[r2SCAN meta-GGA] non-crystalline In-Ga oxide of metal composition In:Ga = 2:1, O atom (bonded to 4 In; 2.58 Å from the defect) at an O vacancy (charge 0; the missing O was bonded to 2 In and 1 Ga; nearest metals In at 1.7 Å, Ga at 1.9 Å, In at 2.4 Å, In at 3.4 Å and In at 3.4 Å) (remark: such values missed their lab check; a learned potential made the glass; it may ionize in a larger cell; the sign means little, as η is near 1): ¹⁷O quadrupolar coupling constant C_Q = 2.41 MHz, η (EFG) = 0.91
[HSE06 on r²SCAN geometries] amorphous indium gallium zinc oxide with an atomic ratio of In:Ga:Zn = 1:4:1, O atom (bonded to 2 Ga and 1 Zn; 3.05 Å from the defect) at an O vacancy holding one H (charge -1; as H on metal; the missing O was bonded to 1 In, 2 Ga and 1 Zn; nearest metals Zn at 2.1 Å, In at 2.2 Å, Ga at 2.2 Å, Ga at 2.8 Å and Zn at 3.1 Å) (remark: such values missed their lab check; a learned potential made the glass; it may ionize in a larger cell; metals trap two of the electrons, and in HSE06 such forms are almost never as stable as charge +1): ¹⁷O quadrupolar coupling constant C_Q = 5.62 MHz
[r2SCAN meta-GGA] amorphous indium gallium zinc oxide with an atomic ratio of In:Ga:Zn = 2:1:3, O atom (bonded to 1 In and 3 Zn at 1.93 to 2.17 Å), melt-quench model no. 4, without defects (remark: such values missed their lab check; a learned potential made the glass): ¹⁷O quadrupolar coupling constant C_Q = -1.24 MHz, η (EFG) = 0.73
[HSE06 on r²SCAN geometries] amorphous indium gallium zinc oxide with an atomic ratio of In:Ga:Zn = 1:2:1, O atom (bonded to 2 In, 1 Ga and 1 Zn at 1.92 to 2.27 Å), melt-quench model no. 5, without defects (remark: such values missed their lab check; a learned potential made the glass): ¹⁷O quadrupolar coupling constant C_Q = -2.79 MHz
[r2SCAN meta-GGA] amorphous indium gallium zinc oxide with an atomic ratio of In:Ga:Zn = 3:2:1, O atom (of a hydroxyl; neighbours Ga at 2.02 Å (which has 5 O), In at 2.17 Å (6 O), In at 2.21 Å (6 O); H at 0.994 Å; 0.99 Å from the defect) at interstitial H (charge +1; as a hydroxyl; nearest metals Ga at 2.4 Å, Ga at 2.6 Å, Ga at 2.6 Å, In at 2.6 Å and In at 2.9 Å) (remark: such values missed their lab check; a learned potential made the glass): ¹⁷O quadrupolar coupling constant C_Q = -4.59 MHz, η (EFG) = 0.58
[r2SCAN meta-GGA] non-crystalline In-Zn oxide of metal composition In:Zn = 1:2, O atom (bonded to 1 In and 3 Zn at 1.92 to 2.10 Å), melt-quench model no. 4, without defects (remark: such values missed their lab check; a learned potential made the glass): ¹⁷O quadrupolar coupling constant C_Q = 2.23 MHz, η (EFG) = 0.62
[r2SCAN meta-GGA] amorphous InGaZnO4 of low density (5.53 g/cm³), O atom (of a hydroxyl; neighbours In at 2.18 Å (which has 6 O), In at 2.25 Å (6 O); H at 0.967 Å; 0.97 Å from the defect) at interstitial H (charge +1; as a hydroxyl; nearest metals In at 2.7 Å, In at 2.8 Å, In at 3.0 Å, Ga at 3.2 Å and Ga at 3.3 Å) (remark: such values missed their lab check; a learned potential made the glass; includes a lasting rearrangement of the glass): ¹⁷O quadrupolar coupling constant C_Q = -6.87 MHz, η (EFG) = 0.46
[LAK on r²SCAN geometries] non-crystalline Ga-Zn oxide of metal composition Ga:Zn = 2:1, O atom (bonded to 2 Ga; 3.70 Å from the defect) at an O vacancy (charge +2; the missing O was bonded to 2 Ga and 1 Zn; nearest metals Ga at 1.8 Å, Zn at 2.3 Å, Ga at 2.4 Å, Ga at 3.1 Å and Ga at 3.1 Å) (remark: such values missed their lab check; a learned potential made the glass): ¹⁷O quadrupolar coupling constant C_Q = -5.24 MHz
[HSE06 on r²SCAN geometries] non-crystalline In-Zn oxide of metal composition In:Zn = 2:1, O atom (of a hydroxyl; neighbours In at 2.25 Å (which has 6 O), In at 2.29 Å (6 O), In at 2.30 Å (6 O); H at 0.983 Å; 0.98 Å from the defect) at interstitial H (charge +1; as a hydroxyl; nearest metals Zn at 2.4 Å, In at 2.5 Å, In at 2.6 Å, In at 2.7 Å and Zn at 2.8 Å) (remark: such values missed their lab check; a learned potential made the glass): ¹⁷O quadrupolar coupling constant C_Q = -5.10 MHz, η (EFG) = 0.64
[r2SCAN meta-GGA] In2O3 in the amorphous phase, O atom (bonded to 4 In; 2.74 Å from the defect) at an O vacancy (charge 0; the missing O was bonded to 4 In; nearest metals In at 1.9 Å, In at 2.0 Å, In at 2.4 Å, In at 2.5 Å and In at 3.6 Å) (remark: such values missed their lab check; a learned potential made the glass; it may ionize in a larger cell; the sign means little, as η is near 1): ¹⁷O quadrupolar coupling constant C_Q = -1.85 MHz, η (EFG) = 0.90
[HSE06 on r²SCAN geometries] amorphous indium gallium zinc oxide with an atomic ratio of In:Ga:Zn = 3:1:1, O atom (bonded to 3 In and 1 Ga; 2.81 Å from the defect) at an O vacancy holding one H (charge +1; as H on metal; the missing O was bonded to 4 In; nearest metals In at 2.1 Å, In at 2.2 Å, In at 2.6 Å, In at 2.6 Å and In at 3.7 Å) (remark: such values missed their lab check; a learned potential made the glass): ¹⁷O quadrupolar coupling constant C_Q = -2.99 MHz
[LAK on r²SCAN geometries] non-crystalline Ga-Zn oxide of metal composition Ga:Zn = 5:1, O atom (bonded to 2 Ga and 1 Zn; 3.93 Å from the defect) at an O vacancy holding one H (charge +1; as H on metal; the missing O was bonded to 3 Ga; nearest metals Ga at 1.9 Å, Ga at 2.0 Å, Ga at 2.1 Å, Ga at 3.0 Å and Ga at 3.5 Å) (remark: such values missed their lab check; a learned potential made the glass; the sign means little, as η is near 1): ¹⁷O quadrupolar coupling constant C_Q = -4.21 MHz
[HSE06 on r²SCAN geometries] non-crystalline In-Zn oxide of metal composition In:Zn = 1:1, O atom (bonded to 2 In and 2 Zn; 3.12 Å from the defect) at an O vacancy (charge 0; the missing O was bonded to 2 In and 2 Zn; nearest metals In at 1.4 Å, Zn at 1.7 Å, In at 2.6 Å, Zn at 2.7 Å and Zn at 3.0 Å) (remark: such values missed their lab check; a learned potential made the glass; it may ionize in a larger cell): ¹⁷O quadrupolar coupling constant C_Q = -2.06 MHz
[LAK on r²SCAN geometries] amorphous indium gallium zinc oxide with an atomic ratio of In:Ga:Zn = 1:1:2, O atom (bonded to 2 Ga and 2 Zn; 3.53 Å from the defect) at an O vacancy with one H 4.8 Å away (charge -1; as H on metal; the missing O was bonded to 1 In and 2 Zn; the metals nearest to the vacant site are In at 1.4 Å, Zn at 2.0 Å, Zn at 2.5 Å, Zn at 3.1 Å and Zn at 3.3 Å) (remark: such values missed their lab check; a learned potential made the glass; metals trap two of the electrons, and in HSE06 such forms are almost never as stable as charge +1): ¹⁷O quadrupolar coupling constant C_Q = -1.37 MHz
[HSE06 on r²SCAN geometries] non-crystalline Ga-Zn oxide of metal composition Ga:Zn = 1:2, O atom (bonded to 4 Zn; 2.90 Å from the defect) at an O vacancy holding two H (charge 0; as two H on metals; the missing O was bonded to 1 Ga and 3 Zn; nearest metals Zn at 2.0 Å, Ga at 2.2 Å, Zn at 2.3 Å, Zn at 2.3 Å and Ga at 3.3 Å) (remark: such values missed their lab check; a learned potential made the glass): ¹⁷O quadrupolar coupling constant C_Q = 2.64 MHz
[r2SCAN meta-GGA] amorphous In-Ga-Zn oxide (In:Ga:Zn = 4:1:1), O atom (bonded to 2 In and 1 Ga; 1.83 Å from the defect) at interstitial H (charge +1; as a hydroxyl; nearest metals Ga at 2.6 Å, In at 2.6 Å, In at 2.8 Å, In at 3.0 Å and In at 3.3 Å) (remark: such values missed their lab check; a learned potential made the glass; the structure isn't a minimum in HSE06; includes a lasting rearrangement of the glass; the sign means little, as η is near 1): ¹⁷O quadrupolar coupling constant C_Q = -3.74 MHz, η (EFG) = 0.93
[LAK on r²SCAN geometries] Ga2O3 in the amorphous phase, O atom (bonded to 3 Ga; to 4 Ga without the defect; 2.32 Å from the defect) at an O vacancy (charge 0; the missing O was bonded to 3 Ga; nearest metals Ga at 1.7 Å, Ga at 1.7 Å, Ga at 2.1 Å, Ga at 3.1 Å and Ga at 3.2 Å) (remark: such values missed their lab check; a learned potential made the glass): ¹⁷O quadrupolar coupling constant C_Q = 4.11 MHz
[HSE06 on r²SCAN geometries] amorphous indium gallium zinc oxide with an atomic ratio of In:Ga:Zn = 5:1:3, O atom (bonded to 2 In and 1 Zn; 2.96 Å from the defect) at an O vacancy holding one H (charge -1; as H on metal; the missing O was bonded to 2 In and 2 Zn; nearest metals In at 1.6 Å, In at 2.0 Å, Zn at 2.1 Å, Zn at 3.2 Å and Zn at 3.5 Å) (remark: such values missed their lab check; a learned potential made the glass; metals trap two of the electrons, and in HSE06 such forms are almost never as stable as charge +1; the sign means little, as η is near 1): ¹⁷O quadrupolar coupling constant C_Q = -3.18 MHz
[HSE06 on r²SCAN geometries] amorphous indium gallium zinc oxide with an atomic ratio of In:Ga:Zn = 2:1:1, O atom (bonded to 3 In and 1 Ga; 3.81 Å from the defect) at an O vacancy (charge 0; the missing O was bonded to 1 In and 2 Ga; nearest metals In at 1.6 Å, Ga at 1.7 Å, Ga at 2.2 Å, Zn at 3.4 Å and Zn at 3.5 Å) (remark: such values missed their lab check; a learned potential made the glass): ¹⁷O quadrupolar coupling constant C_Q = 2.86 MHz
[HSE06 on r²SCAN geometries] amorphous indium gallium zinc oxide with an atomic ratio of In:Ga:Zn = 2:3:1, O atom (bonded to 2 In and 1 Ga; 2.92 Å from the defect) at an O vacancy (charge 0; the missing O was bonded to 1 In, 2 Ga and 1 Zn; nearest metals In at 1.6 Å, Ga at 1.7 Å, Ga at 2.3 Å, Zn at 2.8 Å and Ga at 3.4 Å) (remark: such values missed their lab check; a learned potential made the glass): ¹⁷O quadrupolar coupling constant C_Q = 4.56 MHz
[HSE06 on r²SCAN geometries] amorphous indium gallium zinc oxide with an atomic ratio of In:Ga:Zn = 1:3:2, O atom (bonded to 2 In and 2 Ga; 2.42 Å from the defect) at an O vacancy (charge +2; the missing O was bonded to 1 In, 2 Ga and 1 Zn; nearest metals In at 2.1 Å, Zn at 2.3 Å, Ga at 2.4 Å, Ga at 2.4 Å and In at 2.8 Å) (remark: such values missed their lab check; a learned potential made the glass): ¹⁷O quadrupolar coupling constant C_Q = -2.91 MHz
[LAK on r²SCAN geometries] non-crystalline In-Ga oxide of metal composition In:Ga = 1:5, O atom (bonded to 1 In and 2 Ga; 3.09 Å from the defect) at an O vacancy with one H 2.9 Å away (charge -1; as H on metal; the missing O was bonded to 4 Ga; the metals nearest to the vacant site are Ga at 1.4 Å, Ga at 1.5 Å, Ga at 2.4 Å, Ga at 3.5 Å and Ga at 3.8 Å) (remark: such values missed their lab check; a learned potential made the glass; metals trap two of the electrons, and in HSE06 such forms are almost never as stable as charge +1): ¹⁷O quadrupolar coupling constant C_Q = 6.00 MHz
[LAK on r²SCAN geometries] amorphous In-Ga oxide (In:Ga = 3:1), O atom (bonded to 2 In and 2 Ga; to 1 In and 2 Ga without the defect; 2.47 Å from the defect) at interstitial H (charge -1; as H on metal; nearest metals Ga at 1.7 Å, In at 2.0 Å, Ga at 2.6 Å, In at 3.6 Å and Ga at 3.7 Å) (remark: such values missed their lab check; a learned potential made the glass; usually not the lowest form at this charge): ¹⁷O quadrupolar coupling constant C_Q = 2.85 MHz
[HSE06 on r²SCAN geometries] non-crystalline In-Ga oxide of metal composition In:Ga = 1:2, O atom (bonded to 2 In and 1 Ga at 1.85 to 2.20 Å), melt-quench model no. 7, without defects (remark: such values missed their lab check; a learned potential made the glass): ¹⁷O quadrupolar coupling constant C_Q = 4.87 MHz
[r2SCAN meta-GGA] non-crystalline In-Zn oxide of metal composition In:Zn = 1:3, O atom (neighbours Zn at 1.94 Å (which has 4 O), Zn at 1.96 Å (4 O), Zn at 2.01 Å (4 O), Zn at 2.01 Å (3 O); 2.4 Å from the defect) at an O vacancy (charge 0; the missing O was bonded to 2 In and 1 Zn; nearest metals Zn at 1.2 Å, In at 1.9 Å, In at 2.1 Å, Zn at 3.2 Å and Zn at 3.4 Å) (remark: such values missed their lab check; a learned potential made the glass): ¹⁷O quadrupolar coupling constant C_Q = -1.27 MHz, η (EFG) = 0.81
[r2SCAN meta-GGA] amorphous indium gallium zinc oxide with an atomic ratio of In:Ga:Zn = 3:1:2, O atom (bonded to 2 In, 1 Ga and 1 Zn; to 1 In, 1 Ga and 1 Zn without the defect; 3.19 Å from the defect) at interstitial H (charge +1; as a hydroxyl; nearest metals Ga at 2.3 Å, In at 2.7 Å, In at 2.7 Å, In at 2.9 Å and In at 2.9 Å) (remark: such values missed their lab check; a learned potential made the glass; includes a lasting rearrangement of the glass): ¹⁷O quadrupolar coupling constant C_Q = 4.52 MHz, η (EFG) = 0.79
[r2SCAN meta-GGA] non-crystalline In-Zn oxide of metal composition In:Zn = 1:5, O atom (bonded to 1 In and 3 Zn at 1.89 to 2.16 Å), melt-quench model no. 4, without defects (remark: such values missed their lab check; a learned potential made the glass): ¹⁷O quadrupolar coupling constant C_Q = 2.24 MHz, η (EFG) = 0.42
[LAK on r²SCAN geometries] amorphous indium gallium zinc oxide with an atomic ratio of In:Ga:Zn = 1:1:4, O atom (bonded to 2 In and 2 Zn; 3.92 Å from the defect) at an O vacancy with one H 3.8 Å away (charge -1; as H on metal; the missing O was bonded to 1 In, 1 Ga and 2 Zn; the metals nearest to the vacant site are Zn at 1.6 Å, In at 1.6 Å, Zn at 2.1 Å, Zn at 2.4 Å and Ga at 2.9 Å) (remark: such values missed their lab check; a learned potential made the glass; it may ionize in a larger cell; metals trap two of the electrons, and in HSE06 such forms are almost never as stable as charge +1): ¹⁷O quadrupolar coupling constant C_Q = -3.95 MHz
[r2SCAN meta-GGA] amorphous In-Zn oxide (In:Zn = 5:1), O atom (bonded to 4 In at 2.12 to 2.54 Å), defect-free, quenched sample 5 (remark: such values missed their lab check; a learned potential made the glass): ¹⁷O quadrupolar coupling constant C_Q = 2.96 MHz, η (EFG) = 0.61
[LAK on r²SCAN geometries] non-crystalline Ga-Zn oxide of metal composition Ga:Zn = 1:1, O atom (bonded to 1 Ga and 2 Zn; 3.13 Å from the defect) at interstitial H (charge +1; as a hydroxyl; nearest metals Zn at 2.3 Å, Zn at 2.4 Å, Zn at 2.4 Å, Zn at 2.6 Å and Ga at 3.6 Å) (remark: such values missed their lab check; a learned potential made the glass): ¹⁷O quadrupolar coupling constant C_Q = 4.70 MHz